Computed values

compound, symmetry, system, functional, remark, energy of formation [eV]
Ta5C2N3, Cm, "neutral V_C center (site 1 of 2), 30-atom simulation cell, with respect to the elemental phases", PET-OMAD-S (machine-learned potential), -, 2.16
ScGa4Al3N8, Cm, "neutral O_i center, 32-atom simulation cell, with respect to the elemental phases", HSE, -, 0.45
Hf3Fe2Ni, P4/mmm, "neutral V_Hf center (next to 8 Fe), 24-atom simulation cell, with respect to the elemental phases", GGA-PBEsol, -, 3.90
CdZnIn4O8, R3m, "neutral V_In center (4-fold site), 28-atom simulation cell, with respect to the elemental phases", r²SCAN, -, 8.30
BSiPN4, R3, "neutral V_P center, 49-atom simulation cell, with respect to the elemental phases", GGA-PBEsol, -, 7.83
Sc4TiAl3, P4/mmm, "neutral Ti vacancy, 32-atom cell, from the pure elements", r²SCAN, doubtful: it includes the strain energy of another functional's geometry, 0.43
Cu3Si, C2/m, "neutral C_i center, copper-rich, 32 atoms/cell", r²SCAN, doubtful, 2.81
Ti6ZnBi, Pm-3, "neutral Bi_Zn center, 32-atom simulation cell, with respect to the elemental phases", PET-OMat-S (machine-learned potential), -, -0.02
Cs2Cd2SPo2, C2/m, "neutral Cd-on-Po antisite, 28-atom cell, from the pure elements", r2SCAN+D3(BJ), -, 2.79
Ti6CuAl5, Cmmm, "neutral Ti_Al center (site 2 of 3), 36-atom simulation cell, with respect to the elemental phases", TM, doubtful: it includes the strain energy of another functional's geometry, 1.23
BaPt2As2, I4/mmm, "neutral H_i center, 25-atom simulation cell, with respect to the elemental phases", PET-MAD-S 1.6 (machine-learned potential), -, -0.36
TiNb5Mo6, Immm, "neutral Nb vacancy (site 2 of 3), 24-atom cell, from the pure elements", MACE-MPA-0 (machine-learned potential), -, 4.24
SrCu3Ge2, P63/mmc, "neutral V_Cu center (7-fold site), 36-atom simulation cell, with respect to the elemental phases", SevenNet-l3i5 (machine-learned potential), -, 0.34
WMnPd14, P4/mmm, "neutral W-on-Pd antisite (site 3 of 5), 32-atom cell, from the pure elements", r²SCAN, -, -0.14
RbKCd2As2, P-3m1, "neutral V_Rb center, 24-atom simulation cell, with respect to the elemental phases", HSE, doubtful: it includes the strain energy of another functional's geometry, 2.26
Fe4Co3Ni, Pmmm, "neutral Co_Ni center, 32-atom simulation cell, with respect to the elemental phases", r2SCAN+rVV10, -, -0.55
Ge8S3Se4Te, Pm, "neutral Se_S center (site 3 of 3), 32-atom simulation cell, with respect to the elemental phases", r2SCAN+rVV10, -, 0.20
Rb2Mo3As3, P-6m2, "neutral V_Rb center (site 1 of 2), 32-atom simulation cell, with respect to the elemental phases", HSE, doubtful: it includes the strain energy of another functional's geometry, 1.65
TiSiNbGe3, C2, "neutral Si_Nb center, 36-atom simulation cell, with respect to the elemental phases", r²SCAN, -, 4.42
Pd2Te2SeS, P21, "neutral S_Te center (site 1 of 2), 24-atom simulation cell, with respect to the elemental phases", HSE, doubtful: it includes the strain energy of another functional's geometry, -0.25
AgRh5Se8, I-4m2, "neutral V_Rh center (6-fold site), 28-atom simulation cell, with respect to the elemental phases", PET-MAD-S 1.6 (machine-learned potential), -, 2.51
Ca2RhPt3Sn4, P-4m2, "neutral Ca vacancy, 30-atom cell, from the pure elements", PET-OMAD-S (machine-learned potential), -, 3.15
rock-salt PbTe, Fm-3m, "neutral Te vacancy, 32-atom cell, Te-rich", GGA-PBEsol, doubtful, 2.12
Hf2Ir5Pt, Pbam, "neutral H_i center, 32-atom simulation cell, with respect to the elemental phases", PET-MAD-S 1.6 (machine-learned potential), -, 0.24
HfTi3C2, P-3m1, "neutral V_C center (next to 6 Ti), 36-atom simulation cell, with respect to the elemental phases", GGA-PBEsol, -, 2.76
BaYCu2Ge2, P-3m1, "neutral Cu_Ge center, 24-atom simulation cell, with respect to the elemental phases", mBEEF, doubtful: it includes the strain energy of another functional's geometry, 1.31
AlBN2, P-4m2, "neutral B_i center, 32-atom simulation cell, with respect to the elemental phases", MACE-MPA-0 (machine-learned potential), -, 5.46
AgCu4AuSn2, Amm2, "neutral Cu_Au center, 32-atom simulation cell, with respect to the elemental phases", GGA-PBEsol, -, 0.21
V2CuAl, P4/mmm, "neutral Al_V center, 32-atom simulation cell, with respect to the elemental phases", PET-OMAD-S (machine-learned potential), -, -0.10
NbV2, Fd-3m, "neutral H_i center, niobium-rich, 24 atoms/cell", PET-MAD-S 1.6 (machine-learned potential), -, -0.44
W3ReS2Se6, Pm, "neutral V_W center (site 1 of 3), 24-atom simulation cell, with respect to the elemental phases", r2SCAN+rVV10, -, 5.02
ScHf3Al8, P3m1, "neutral V_Al center (site 3 of 4), 36-atom simulation cell, with respect to the elemental phases", HSE, doubtful: it includes the strain energy of another functional's geometry, 2.04